Computed values

formula & symmetry & system & method & remark & result & observed \\
\hline
orthorhombic Ca₆PtAg₅ & No. 65 & - & DFT-r2SCAN & - & electric field gradient (EFG) V_zz at platinum nuclei 1.94 ×10²¹ V/m²; EFG asymmetry (Pt) 0.36 & - \\
Ca2LaNbO6 & R3 & W on Nb's site, in the growth that favours it most & r2SCAN with HSE06 band edges & - & defect formation energy at mid-gap -0.45 eV & - \\
tetragonal La₇Pt₂Ag & No. 127 & - & DFT-r2SCAN & - & electric field gradient (EFG) V_zz at platinum nuclei 29.5 ×10²¹ V/m²; EFG asymmetry (Pt) 0.28; EFG asymmetry (Ag) 0.47 & - \\
tetragonal CeYZn₂As₂O₂ & No. 99 & - & DFT-r2SCAN & - & VBM offset between the two spin channels 0.84 eV; fully spin-polarised energy range at the bottom of the conduction band 0.18 eV & - \\
Al4CO4 & Cmc21 & - & DFT-r2SCAN & - & NLO coefficient d_powder 0.79 pm/V; max. d_SHG (all polarizations parallel) 1.31 pm/V; Miller's delta 0.078 pm/V & - \\
tetragonal Sc₂Fe₅AlB₂ & No. 127 & - & r2SCAN + spin-orbit coupling & - & scandium orbital moment m_orb for S ∥ c -0.010 μ_B; aluminum orbital moment m_orb for S ∥ c -0.001 μ_B; boron orbital moment m_orb for S ∥ c -0.001 μ_B; scandium orbital moment m_orb for S ∥ a -0.011 μ_B; aluminum orbital moment m_orb for S ∥ a -0.002 μ_B; boron orbital moment m_orb for S ∥ a -0.002 μ_B & - \\
orthorhombic BaB₂S₃O₁₃ & No. 62 & - & DFT-r2SCAN & - & root-mean-square displacement of Ba along one axis at 298 K 0.092 Å; root-mean-square displacement of B along one axis at 298 K 0.092 Å; root-mean-square displacement of S along one axis at 298 K 0.088 Å; root-mean-square displacement of O along one axis at 298 K 0.115 Å & - \\
trigonal AcGeIrO₆ & No. 163 & 193Ir Mössbauer resonance & DFT-r2SCAN & - & Mössbauer quadrupole splitting of iridium -5.27 mm/s; electric field gradient (EFG) V_zz at iridium nuclei -34.2 ×10²¹ V/m²; EFG asymmetry (Ir) 0.00 & - \\
pyrite-type platinum diarsenide & - & at the r2SCAN geometry & G0W0@PBE & - & theoretical band-gap energy 0.33 eV & band gap = 0.8 eV (thermal gap) \\
Tm deposited on Ga₂AsSb(001) & - & - & r2SCAN with HSE06 band edges & this method failed a lab check: a barrier's change between two contacts on one III–V crystal; this method failed a lab check: a barrier's change between two nitrides or other such compounds on Si or Ge; 4f levels left out & Schottky barrier height for electrons -0.17 eV; Schottky barrier height for holes 0.58 eV & - \\
trigonal ordered Hg₀.₅Cd₀.₅Se & No. 156 & holes in the valence band & HSE06 + spin-orbit coupling & - & Seebeck coefficient S at T = 900 K and doping concentration 1e+18 cm⁻³ -134 uV/K; Seebeck coefficient S at T = 900 K and doping concentration 1e+19 cm⁻³ 388 uV/K; Seebeck coefficient S at T = 900 K and doping concentration 1e+20 cm⁻³ 260 uV/K; Seebeck coefficient S at T = 900 K and doping concentration 1e+21 cm⁻³ 112 uV/K & - \\
rhombohedral Sr₄Pt₂Ag & No. 166 & - & DFT-r2SCAN & - & electric field gradient (EFG) V_zz at platinum nuclei -1.14 ×10²¹ V/m²; EFG asymmetry (Pt) 0.00 & - \\
tetragonal CrZn₂Ga & No. 123 & - & r2SCAN + spin-orbit coupling & - & magnetic anisotropy energy density 0.11 MJ/m³; magnetic anisotropy ΔE 0.038 meV per magnetic atom & - \\
Na2Mn(CO3)(PO4) & P21/m & - & r2SCAN + spin-orbit coupling & - & orbital moment μ_L of Mn for b-axis magnetisation -0.009 μ_B & - \\
hexagonal Ti₂RhAuAl₂ & No. 187 & 197Au Mössbauer resonance & DFT-r2SCAN & - & Mössbauer quadrupole splitting of gold 2.65 mm/s; electric field gradient (EFG) V_zz at gold nuclei 24.9 ×10²¹ V/m²; EFG asymmetry (Au) 0.05 & - \\
YCo3Cu2 & P6/mmm & - & r2SCAN + spin-orbit coupling & - & magnetic anisotropy energy density -0.0084 MJ/m³; magnetic anisotropy ΔE -0.0015 meV per magnetic atom & - \\
orthorhombic AuZn₄Ga & No. 74 & - & DFT-r2SCAN & - & electric field gradient (EFG) V_zz at gold nuclei -20.5 ×10²¹ V/m²; EFG asymmetry (Au) 0.03; magnitude of the Au quadrupole coupling constant 272 MHz; frequency of the uppermost Au NQR line 136 MHz & - \\
NaPrTiO4 & P4/nmm & neutral Pr vacancy, Pr-rich & DFT-r2SCAN & - & defect formation energy 12.86 eV & - \\
Fm-3m PbSe(110) on Pnma La2TiO5(001) & - & - & r2SCAN+rVV10 with HSE06 band edges & this method missed its lab check & conduction band offset (film relative to the substrate) -2.37 eV & - \\
BaSrPdO3 & C2/m & - & HSE06 + spin-orbit coupling & - & undoped electrical conductivity over relaxation time along the best-conducting direction at 900 K 0.00031 ×10¹⁸ per Ω m s; undoped electrical conductivity over relaxation time along the second principal axis at 900 K 9.3e-06 ×10¹⁸ per Ω m s; undoped conductivity-to-relaxation-time ratio in the third most conductive principal direction at 900 K 1.9e-06 ×10¹⁸ per Ω m s & - \\
Ca2SnO4 & Imma & Sb on Sn's site, in the growth that favours it most & r2SCAN with HSE06 band edges & further charges may be stable & defect formation energy at mid-gap -0.80 eV & - \\
tetragonal lead zirconate titanate 50/50 & No. 107 & conduction electrons & HSE06 + spin-orbit coupling & - & Seebeck coefficient S at T = 900 K and doping concentration 1e+18 cm⁻³ -530 uV/K; Seebeck coefficient S at T = 900 K and doping concentration 1e+19 cm⁻³ -336 uV/K; Seebeck coefficient S at T = 900 K and doping concentration 1e+20 cm⁻³ -175 uV/K; Seebeck coefficient S at T = 900 K and doping concentration 1e+21 cm⁻³ -111 uV/K & - \\
monoclinic CsCr₂TiO₈ & No. 12 & - & DFT-r2SCAN & - & Curie temp. 100 K; spin-wave stiffness constant D 175 meV Å²; exchange stiffness A 0.33 pJ/m & - \\
tetragonal Sc₂FeAu & No. 123 & - & DFT-r2SCAN & - & spin wave (SW) bandwidth W_SW 478 meV; spin-wave stiffness constant D 1820 meV Å²; exchange stiffness A 11 pJ/m & - \\